First-principles data

r2SCAN with HSE06 band edges run on ordered Hf0.5Ti0.5O2 [P-1], Nb_Ti finished: classical NMP hole-capture barrier (initial charge state 0) = 4.02 eV
r2SCAN+rVV10 with HSE06 band edges run on hexagonal antiperovskite Ba3SbN [P63/mmc], C on Sb's site finished: classical NMP hole-capture barrier (initial charge state -1) = 0.29 eV, PL band maximum ħω_max for radiative capture of a VBM hole in charge state -1 = 0.63 eV
r2SCAN with HSE06 band edges run on TiSn7O16 [Immm], Nb_Ti (remark: further charges may be stable) finished: classical NMP hole-capture barrier (initial charge state 0) = 1.43 eV, PL band maximum ħω_max for radiative capture of a VBM hole in charge state 0 = 2.07 eV
r2SCAN with HSE06 band edges run on BaNbSbO6 [P-31c], W_Sb (remark: further charges may be stable) finished: classical NMP hole-capture barrier (initial charge state 0) = 1.66 eV